Simulation summary

r2SCAN+rVV10 run on clean Cu(111) surface, reaction TaCl5 → TaCl4* + Cl*, 0.88 nm² cell finished: dTS(Ta–Cl) of the bond cleaved in the reaction = 3.07 Å, lower bound on the magnitude of the imaginary vibrational frequency at the transition state = 92 cm^-1, ZPE contribution to the energy of the transition state measured from the separated reactants = -0.01 eV
r2SCAN+rVV10 run on Ta(110) with 3.3 Cl per nm² on its terrace, etch step *TaCl + *Cl → TaCl2(g) (the Ta is an adatom, and takes Cl from the terrace), 1.23 nm² cell finished: tantalum-chlorine distance in the transition-state geometry, for the bond that forms = 2.96 Å, r‡(Ta-Cl), shorter of two cleaved bonds = 3.03 Å, Ta-Cl interatomic distance at the saddle point, longer of two bonds the reaction breaks = 3.05 Å, ν_imag of the transition state (lower bound) = 130 cm^-1